{"compound": "Sr2AlBiO6(100)", "space_group": "I4/m", "system": "d_slab = 8.3 Å", "method": "DFT-r2SCAN", "E_vac − E_CBM [eV]": 5.43}
{"compound": "Ga3NP2(010)", "space_group": "Imm2", "system": "d_slab = 10.9 Å", "method": "PBEsol+D3(BJ)", "E_vac − E_CBM [eV]": 4.85}
{"compound": "tetragonal scheelite BiVO4(101)", "space_group": "I41/a", "system": "d_slab = 4.7 Å", "method": "DFT-HSE06", "E_vac − E_CBM [eV]": 2.97}
{"compound": "BaSiTe3(100)", "space_group": "P-1", "system": "d_slab = 22.6 Å", "method": "DFT-PBEsol", "E_vac − E_CBM [eV]": 3.43}
{"compound": "In2S3(100)", "space_group": "Imm2", "system": "d_slab = 11.8 Å", "method": "DFT-PBEsol", "E_vac − E_CBM [eV]": 4.70}
{"compound": "TiBr2", "space_group": "C2/m", "system": "sheet, 1 layer", "method": "HSE06+D3", "E_vac − E_CBM [eV]": 4.10}
{"compound": "TlSe-type TlS(100)", "system": "d_slab = 3.8 Å", "method": "r²SCAN+rVV10", "E_vac − E_CBM [eV]": 4.35}
{"compound": "InAlPSb(010)", "space_group": "Cc", "system": "d_slab = 4.2 Å", "method": "TASK", "E_vac − E_CBM [eV]": 3.14}
{"compound": "FrLi2As", "system": "slab cut parallel to the (010) plane, ca. 14 Å thick, in the ordered crystal's own setting, outermost Li sites occupied by Ag", "method": "DFT-HSE06", "E_vac − E_CBM [eV]": 2.18}
{"compound": "Rb2MgFeH6(11-20)", "space_group": "P-3m1", "system": "d_slab = 11.9 Å", "method": "LAK", "E_vac − E_CBM [eV]": 1.53}
{"compound": "Pb2HgS3", "space_group": "C2/m", "system": "(100) surface, 12.0 Å film", "method": "mTASK", "E_vac − E_CBM [eV]": 2.43}
{"compound": "Sn2Ge3C(11-20)", "space_group": "P3m1", "system": "d_slab = 7.9 Å", "method": "DFT-r2SCAN", "E_vac − E_CBM [eV]": 4.34}
{"compound": "AuPS2", "system": "2D slab", "method": "MS0", "remark": "doubtful", "E_vac − E_CBM [eV]": 3.65}
{"compound": "SrIn2P2(11-20)", "space_group": "R-3m", "system": "d_slab = 8.2 Å", "method": "SOGGA", "E_vac − E_CBM [eV]": 3.05}
{"compound": "zinc-blende BePo", "space_group": "F-43m", "system": "(110) surface, 8.2 Å film", "method": "DFT-HSE06", "E_vac − E_CBM [eV]": 3.06}
{"compound": "In4AlP4Sb(11-20)", "space_group": "Cm", "system": "d_slab = 6.3 Å", "method": "DFT-PBEsol", "E_vac − E_CBM [eV]": 4.69}
{"compound": "Cd4MnS4Se(100)", "space_group": "I-4", "system": "d_slab = 13.8 Å", "method": "DFT-r2SCAN", "E_vac − E_CBM [eV]": 4.62}
{"compound": "SnGe5(010)", "space_group": "P21/m", "system": "H-terminated 8.2 Å slab", "method": "rev-vdW-DF2", "E_vac − E_CBM [eV]": 3.95}
{"compound": "YFBr2", "system": "neutral missing Y atom in a sheet, 36 atoms/cell", "method": "r²SCAN+rVV10", "E_vac − E_CBM [eV]": 6.79}
{"compound": "CsPbCl2Br(101)", "space_group": "P4/mbm", "system": "d_slab = 9.4 Å", "method": "r²SCAN+D3(BJ)", "E_vac − E_CBM [eV]": 2.54}
{"compound": "SrCaZn2Si2(11-20)", "space_group": "P-3m1", "system": "d_slab = 8.4 Å", "method": "HISS", "E_vac − E_CBM [eV]": 2.93}
{"compound": "NaAcPo2(11-20)", "space_group": "R-3m", "system": "d_slab = 12.0 Å", "method": "HSEsol", "E_vac − E_CBM [eV]": 2.90}
{"compound": "Zn5SeTe4(100)", "space_group": "I-4m2", "system": "d_slab = 6.4 Å", "method": "DFT-r2SCAN", "E_vac − E_CBM [eV]": 3.56}
{"compound": "TiMoGe4", "system": "slab cut parallel to the (110) plane, thickness: approx. 8 Å, indexing: ordered cell", "method": "DFT-r2SCAN", "E_vac − E_CBM [eV]": 4.26}
{"compound": "AgBS2", "system": "(001) film, about 9 Å thick (on the ordered crystal's own axes)", "method": "DFT-PBEsol", "E_vac − E_CBM [eV]": 4.26}
{"compound": "AuCoF6", "space_group": "P-1", "system": "sheet, 1 layer", "method": "PBEsol+SOC", "E_vac − E_CBM [eV]": 7.42}
{"compound": "Tl3Cd2I7", "space_group": "Pbam", "system": "(010) surface, 14.7 Å film", "method": "TASK", "E_vac − E_CBM [eV]": 2.78}
{"compound": "In4Se3S", "system": "Ga substitutional on In (site 1 of 4) in a sheet, 12.5% Ga-doped", "method": "PBEsol+D3(BJ)", "E_vac − E_CBM [eV]": 4.53}
{"compound": "BaCaSn(001)", "space_group": "Pnma", "system": "d_slab = 19.1 Å", "method": "DFT-HSE06", "E_vac − E_CBM [eV]": 1.87}
{"compound": "RbLiRuF6(11-20)", "space_group": "P312", "system": "d_slab = 10.6 Å", "method": "r²SCAN+rVV10", "E_vac − E_CBM [eV]": 5.95}
{"compound": "La2PdO2(100)", "space_group": "I4/mmm", "system": "d_slab = 3.9 Å", "method": "DFT-r2SCAN", "E_vac − E_CBM [eV]": 2.25}
{"compound": "Ba4SbBr5(110)", "space_group": "C2/m", "system": "d_slab = 19.0 Å", "method": "DFT-HSE06", "E_vac − E_CBM [eV]": 2.06}